1. the reaction N2H4* → 2 NH2* on Rh(111) precovered with 1.3 (Cp) per nm², 1.57 nm² cell: r2SCAN+rVV10//rev-vdW-DF2 (remark: not checked against measurements; the slab's lower magnetic state isn't used) reaction energy E_rxn, non-interacting separate adsorbates -1.54 eV
2. reaction Al(N(CH3)2)2Cl* → Al(N(CH3)2)Cl* + N(CH3)2* on Al/Cu-terminated θ-CuAl2(101): r2SCAN+rVV10//rev-vdW-DF2 (remark: this method puts whole depositions too far uphill) reaction energy E_rxn, non-interacting separate adsorbates 0.04 eV
3. the reaction HI* → H* + I* on Ru(0001) precovered with 1.3 cod per nm², 1.59 nm² cell, cod: 1,5-cyclooctadiene: r2SCAN+rVV10//rev-vdW-DF2 (remark: not checked against measurements) reaction energy E_rxn, non-interacting separate adsorbates -2.60 eV
4. the reaction Ni(CH3C(O)CHC(CH2)O)* → Ni* + CH3C(O)CHC(CH2)O* on Al-terminated Ni2Al3(10-11): optB88-vdW//rev-vdW-DF2 (remark: this method puts whole depositions too far uphill) reaction energy E_rxn, non-interacting separate adsorbates -0.72 eV
5. SiBrN(CH3)2(ads) → N(CH3)2(ads) + SiBr(ads) on Mo5Si3(110) with Si termination: rev-vdW-DF2 (remark: not checked against measurements) reaction energy E_rxn, non-interacting separate adsorbates -0.36 eV
6. otherwise Cl-terminated Si(001)-(2×1), reaction I* + H* → HI(g) (recombinative desorption) at the two atoms of one dimer (Si-I and Si-H), 2.36 nm² surface cell: HSE06-D3(BJ)//r2SCAN+rVV10 (remark: not checked against measurements) reaction energy to the separated products 3.19 eV, reaction energy with the products still adsorbed 2.30 eV, energy of desorption of the volatile reaction product 0.89 eV
7. surface reaction CO2(a) → CO(a) + O(a) on Ir(211) at a pre-existing CO coverage of 7.3 nm⁻², 1.09 nm² surface supercell: RPBE//rev-vdW-DF2 (remark: not checked against measurements; the layer rearranges into a lower form than its reference; the layer rearranges into a higher form than its reference, and a lower one may exist; the layer has a lower arrangement that the search missed) reaction energy E_rxn, non-interacting separate adsorbates -0.82 eV
8. Si0.5Ge0.5(100)(2×1) with one H per dimer atom, etch step H(g) → H (on its neighbour Ge), with the surface's Ge-Ge parted (the first reaction of H• near the Si-Ge back bond of (*Ge)(*Si)SiH2; once the site has reacted with 1 H2), near the site: one Ge atom starts bonded to Si at 2.39, Ge at 2.43, Ge at 2.44, Ge at 2.45 Å, 1.22 nm² cell: HSE06-D3(BJ)//r2SCAN+rVV10 with a ωB97M-V cluster correction (remark: not checked against measurements; one random arrangement of the alloy) reaction energy ΔE_r from the isolated reactants to the product -0.86 eV
9. the reaction Ni(dmap)* + H* → Ni* + Hdmap* on Ni/Si-terminated NiSi(010) (axes b < a < c), Hdmap: 1-dimethylamino-2-propanol, dmap: 1-dimethylamino-2-propoxide: RPBE//rev-vdW-DF2 (remark: this method puts whole depositions too far uphill) reaction energy E_rxn, non-interacting separate adsorbates 1.52 eV
10. NH3* → NH2* + H* on Mo(321) precovered with 7.2 Br/nm², 1.11 nm² surface supercell: rev-vdW-DF2 (remark: not checked against measurements) reaction energy E_rxn, non-interacting separate adsorbates -0.87 eV
11. rutile-TiO2(110), adsorbate-free, reaction Si2Cl6 → SiCl3* + SiCl3* (dissociative adsorption; SiCl3 = trichlorosilyl), surface cell area 1.15 nm²: r2SCAN+rVV10 (remark: not checked against measurements; sensitive to the slab's thickness) overall reaction energy, from the separated reactants to the product -1.74 eV
12. the reaction Al(CH3CH(CH2)CH3)Cl* → AlCl* + CH3CH(CH2)CH3* on Al/Cu-terminated η2-CuAl(001) (axes b < c < a): rev-vdW-DF2 (remark: this method puts whole depositions too far uphill) reaction energy E_rxn, non-interacting separate adsorbates -0.01 eV
13. W(110) clean surface, reaction Ru(dmbd)(CO)3 → Ru(dmbd)(CO)2* + CO* (dissociative adsorption; dmbd = 2,3-dimethylbutadiene), surface cell area 1.13 nm²: rev-vdW-DF2//r2SCAN+rVV10 (remark: not checked against measurements) energy of the product at the best site found, relative to the separated reactants -5.47 eV
14. reaction Hf(HN(CH3)2)(N(CH3)2)3(NH2)* → Hf(N(CH3)2)3(NH2)* + HN(CH3)2* on Hf/N-terminated HfN(100): RPBE//rev-vdW-DF2 (remark: this method puts whole depositions too far uphill) reaction energy E_rxn, non-interacting separate adsorbates -1.10 eV
15. reaction HfCp2Cl2* → Hf(cyclo[CCHCHCHCH])CpCl2* + H* on Si-terminated HfSi(210) (axes b < c < a): r2SCAN+rVV10//rev-vdW-DF2 (remark: this method puts whole depositions too far uphill; an adsorbate's ring lies on the surface, and has nearly left its metal) reaction energy E_rxn, non-interacting separate adsorbates 0.01 eV
16. glassy ZrO2, reaction Zr-O + CH3OH → Zr-OCH3 + H-O of one molecule with one Zr-O bond, avg. over 3 typical bond sites: r2SCAN+rVV10 (remark: this method missed its lab check on reaction energies; a learned potential made the glass; the search is unsure in glasses with a metal; many such bonds gave no path; at some sites the attacked bond doesn't fully break) energy change on reaction, starting from the free gas and the gas-free glass (negative when favoured) 2.17 eV
17. elementary step Ru(CH3)Cl3* + H* → RuCl3* + CH4* on Al/Ru-terminated RuAl(110): rev-vdW-DF2 (remark: this method puts whole depositions too far uphill) reaction energy E_rxn, non-interacting separate adsorbates 0.62 eV
18. AlN(10-10) slab, otherwise clean, reaction Al(CH3)2* + H* → AlCH3* + CH4(g) (elimination from an adsorbed fragment; the group's CH3 leaves with the other site's H) at two bonded surface atoms (Al-H and N-Al(CH3)2), 1.23 nm² surface cell: r2SCAN+rVV10 (remark: not checked against measurements; the surface rearranged as it relaxed) reaction energy to the separated products 1.19 eV, reaction energy with the products still adsorbed 0.80 eV, energy of desorption of the volatile reaction product 0.39 eV
19. otherwise H-covered Ge(110), reaction SiH2CH3* + H* → SiH2* + CH4(g) (elimination from an adsorbed fragment; the group's CH3 leaves with the other site's H) at two bonded surface atoms (Ge-SiH2CH3 and Ge-H), 1.36 nm² cell: r2SCAN+rVV10 (remark: not checked against measurements; other bonds change too) ΔE_rxn (separated products) 1.42 eV, ΔE_rxn (adsorbed products, before desorption) 1.30 eV, desorption energy of the volatile product 0.12 eV
20. diamond(111) surface, 1 ML F (one per top C atom), etch step (*C)3CF + F(g) → (*C)2CF2 + *C• (F• breaking the C-C back bond), surface unit cell of 0.88 nm²: r2SCAN+rVV10 (remark: not checked against measurements; its electronic state is in doubt) reaction energy ΔE_r from the isolated reactants to the product 4.40 eV
21. the reaction CH3CH(CH2)CH3* → CH3C(CH2)CH3* + H* on Al-terminated Al3Ta(110) precovered with 17.2 Al per nm², 1.4 nm² cell: rev-vdW-DF2 (remark: not checked against measurements; the surface itself rearranges) reaction energy E_rxn, non-interacting separate adsorbates 0.38 eV
22. the reaction Al(C2H5)Cl2* → Al(C2H5)Cl* + Cl* on Al-terminated NiAl(100): optB88-vdW//rev-vdW-DF2 (remark: this method puts whole depositions too far uphill) reaction energy E_rxn, non-interacting separate adsorbates 0.05 eV
23. elementary step SiClF3* → SiF3* + Cl* at the Co/Si-terminated (110) surface of CoSi2: optB88-vdW//rev-vdW-DF2 (remark: not checked against measurements) reaction energy E_rxn, non-interacting separate adsorbates -0.73 eV
24. fluorinated monoclinic HfO2(-111), with 18.3 F per nm², ligand transfer F* + TiCl4 → Cl* + TiFCl3, which hands Cl to a top Hf atom (originally bonded to 5 F and 3 O; already with 1 Cl in place of as many F), 1.31 nm² cell: RPBE//r2SCAN+rVV10 (remark: not checked against measurements; the ligand ends on another atom; the starting surface has a lower form; the surface is metastable, as it has a lower form) ΔE (most strongly bound state found → separated products) -0.50 eV
25. amorphous Si40O70 cell representing SiOₓ at x = 1.75, reaction Si-Si + HCl → Si-Cl + H-Si of one molecule with one Si-Si bond, one 2.3 Å bond taken for a low-energy product, attacked Si (3 O and 1 Si neighbours) and leaving Si (3 O and 1 Si neighbours at 110°, 110° and 111° to the bond): PBE0-D3(BJ) on r2SCAN+rVV10 geometries (remark: the same calculation in r2SCAN+rVV10 missed its lab check on reaction energies; the glass is a bond-switching model) energy change on reaction, starting from the free gas and the gas-free glass (negative when favoured) -0.87 eV
26. HfF4 surface with (100) orientation, ligand transfer F* + SiI4 → I* + SiFI3, which hands I to a top Hf atom (originally bonded to 6 F), surface unit cell of 1.52 nm²: rev-vdW-DF2//r2SCAN+rVV10 (remark: not checked against measurements; the product has a lower form) reaction energy ΔE = E(separated products) − E(separated reactants) 0.33 eV, energy to desorb the gaseous product 0.66 eV
27. clean m-WO3(001), etch step *OH + *OH → *O + H2O(g) (H2O forming from OH and a neighbouring OH; once the site has reacted with 2 HBr), surface unit cell of 1.08 nm²: HSE06-D3(BJ)//r2SCAN+rVV10 (remark: not checked against measurements; the initial surface may have a lower form) reaction energy including product desorption 0.23 eV, surface reaction energy before product desorption -0.39 eV
28. α-AlF3(11-20) surface, ligand transfer F* + SiHCl(CH3)2 → Cl* + SiHF(CH3)2, which hands Cl to a top Al atom (originally bonded to 5 F), surface unit cell of 1.39 nm²: rev-vdW-DF2//r2SCAN+rVV10 (remark: not checked against measurements; the ligand ends on another atom) reaction energy ΔE = E(separated products) − E(separated reactants) -0.08 eV, energy to desorb the gaseous product 0.47 eV
29. Si52N56H16 model of Si-rich a-SiN:H with 13% hydrogen content, reaction Si-H + H2 → Si-H + H2 of one molecule with one Si-H bond, at one 1.5 Å bond picked for a low transition state, with the attacked Si bonded to 1 H, 1 N and 2 Si, and the leaving H to 1 Si: PBE0-D3(BJ) on r2SCAN+rVV10 geometries (remark: the same calculation in r2SCAN+rVV10 missed its lab check on reaction energies; the glass is a bond-switching model; an exchange, so it measures only a rearrangement of the glass; the search may have missed a lower form) net reaction energy (zero at infinitely separated molecule and glass, byproduct evolved as free gas, exothermic negative) 0.00 eV
30. amorphous La2Hf2O7, reaction La-O + HCl → La-Cl + H-O of one molecule with one La-O bond, at one 2.55 Å bond picked as typical, with the attacked La bonded to 8 O, and the leaving O to 2 Hf and 2 La at angles of 95°, 99° and 129° to the bond: r2SCAN+rVV10 (remark: this method missed its lab check on reaction energies; a learned potential made the glass; other bonds change too; the search is unsure in glasses with a metal; the molecule falls apart with no barrier; the attacked bond doesn't fully break) energy change on reaction, starting from the free gas and the gas-free glass (negative when favoured) -1.09 eV